{"compound": "an adatom of S on free-standing monolayer InSe", "method": "DFT-HSE06", "remark": "the defect holds the carrier little better than the perfect sheet does; the same atoms are lower as another defect; such values missed their lab check", "transition level above valence band (+1/0) [eV]": -0.13, "transition level below conduction band (+1/0) [eV]": 2.39, "transition level relative to the vacuum level (+1/0) [eV]": -6.56}
{"compound": "interstitial H near the interface of amorphous Al2O3 on ZnO(11-20)", "system": "2.7 Å from interface 1 in a-Al2O3, bonded to 1 O for q = +1 and to 2 Al for q = -1", "method": "HISS", "remark": "one site in one model; not converged with the cell's size; the same calculation in HSE06 missed its lab check", "effective correlation energy U (charge 0) [eV]": -5.25}
{"compound": "anation of [In(H2O)6]³⁺ by CN⁻ in aqueous medium to yield [In(CN)(H2O)5]²⁺ and H2O", "system": "ligand, in any protonation state: cyanide", "method": "LC-ωPBE-D3(BJ)/SMD//B3LYP-D4 with no outer waters", "remark": "the same calculation in ωB97M-V/SMD missed its lab check; the method's mean absolute error on like measurements is 10.4 log units", "log10 of the binding constant at 25 °C": 16.6}
{"compound": "reaction Ru(dmbd)(CO)3* → Ru(CO)3* + dmbd* on Al-terminated RuAl(100) precovered with 4.3 C2H5 per nm²", "system": "1.61 nm² cell, dmbd: 2,3-dimethylbutadiene", "method": "optB88-vdW//rev-vdW-DF2", "remark": "the same calculation in rev-vdW-DF2 missed its lab check on clean surfaces' barriers; a lower path may have been missed; DFT didn't follow the whole path", "activation barrier from the adsorbed reactant [eV]": 1.45, "energy of the transition state relative to the gas-phase reactant [eV]": 0.65}
{"compound": "TaB2", "space_group": "P6/mmm", "system": "Mo migration by the interstitial mechanism", "method": "DFT-r2SCAN", "magnetic moment of Mo (at the transition state) [μB]": 0, "relaxation volume (at the transition state) [Å³]": 31.2, "shortest Mo-B distance (at the transition state) [Å]": 2.15, "shortest Mo-Ta distance (at the transition state) [Å]": 2.53}
{"compound": "a-Al2O3 on a-InGaZnO4", "system": "O vacancy with 2 N in place of 2 O beside it (charge 0; 0.6 Å into the amorphous InGaZnO4 from the interface; nearest its centre are In at 1.5 Å, N at 1.8 Å and N at 1.8 Å) in a stack", "method": "PBEsol on HSE06 geometries", "remark": "atoms' shifts narrowly missed their lab check; one small model of the interface; includes a wider rearrangement of the stack", "initial-state In 3d binding-energy shift caused by the defect (one atom 1.5 Å from the defect's centre) [eV]": 0.11, "initial-state Al 2p binding-energy shift caused by the defect (one atom 2.3 Å from the defect's centre) [eV]": 0.17, "initial-state O 1s binding-energy shift caused by the defect (one atom 2.5 Å from the defect's centre) [eV]": 0.30, "initial-state In 3d binding-energy shift caused by the defect (one atom 2.5 Å from the defect's centre) [eV]": 0.13, "initial-state Ga 2p binding-energy shift caused by the defect (one atom 2.7 Å from the defect's centre) [eV]": 1.18, "initial-state O 1s binding-energy shift caused by the defect (one atom 2.8 Å from the defect's centre) [eV]": 0.76}
{"compound": "lone NO molecule on substrate-free graphene with a C6 ring vacancy whose 6 perimeter carbon sites are occupied by oxygen", "system": "in its physisorption well on the way in", "method": "HSE06-D3(BJ) on r2SCAN+rVV10 geometries", "net spin moment [μB]": 1}
{"compound": "a-InGaZnO (In:Ga:Zn = 2:1:1)", "system": "Zn atom (bonded to 4 O; 3.52 Å from the defect) at an O vacancy (charge 0; the missing O was bonded to 1 In and 2 Ga; nearest metals In at 1.6 Å, Ga at 1.7 Å, Ga at 2.2 Å, Zn at 3.4 Å and Zn at 3.5 Å)", "method": "DFT-r2SCAN", "remark": "not checked against measurements; a learned potential made the glass; with the core hole its sign may differ", "initial-state Zn 1s binding-energy shift (relative to its element's mean in the defect-free film) [eV]": -0.05, "initial-state Zn 1s binding-energy shift (relative to the same atom without the defect) [eV]": -0.54}
{"compound": "dissociation of Mo(NH2)(PF3)5* into Mo(NH2)(PF3)4* and PF3* on Mo/N-terminated β-Mo2N(001)", "method": "harmonic transition-state theory on optB88-vdW//rev-vdW-DF2", "remark": "the same calculation in rev-vdW-DF2 missed its lab check on barriers", "log10 of the forward rate constant in s⁻¹ (200 °C)": 5.4, "log10 of the forward rate constant in s⁻¹ (300 °C)": 6.7, "log10 of the forward rate constant in s⁻¹ (400 °C)": 7.6, "log10 of the backward rate constant in s⁻¹ (300 °C, per site at unit coverages)": -13.4}
{"compound": "amorphous In-Ga-Zn oxide (In:Ga:Zn = 4:1:1)", "system": "In atom (bonded to 6 O; 3.07 Å from the defect) at an O vacancy holding one H (charge -1; as H on metal; the missing O was bonded to 3 In; nearest metals In at 1.4 Å, In at 2.2 Å, In at 2.6 Å, In at 3.6 Å and Ga at 3.8 Å)", "method": "DFT-r2SCAN", "remark": "not checked against measurements; a learned potential made the glass; metals trap two of the electrons, and in HSE06 such forms are almost never as stable as charge +1; includes a lasting rearrangement of the glass; without the cell's charged background, about 0.2 eV higher per unit of positive charge; with the core hole its sign may differ", "initial-state In 1s binding-energy shift (relative to its element's mean in the defect-free film) [eV]": 0.17, "initial-state In 1s binding-energy shift (relative to the same atom without the defect) [eV]": -0.30}
{"compound": "zinc-blende GaP", "system": "S–S defect pair (S_{P}–S_{P}), charge +1, spin 1/2, about C2v symmetry, nucleus: S with 4 Ga at 2.38 to 2.53 Å, part of the defect, 2.53 Å from the atom with the most spin, mean of 2 alike", "method": "r2SCAN on HSE06 geometries", "remark": "this charge is never the stable one; the isotropic part lacks core polarization", "isotropic ³³S hyperfine coupling a [MHz]": 115, "axial ³³S hyperfine coupling b (A∥ = a + 2b) [MHz]": 6.05}
{"compound": "reaction ScCp2Cl* → ScCpCl* + (Cp)* on Sc/Si-terminated ScSi(010) (axes c < a < b)", "method": "RPBE//rev-vdW-DF2", "remark": "DFT didn't follow the whole path", "activation barrier from the adsorbed reactant [eV]": 0.25, "energy of the transition state relative to the gas-phase reactant [eV]": -0.40}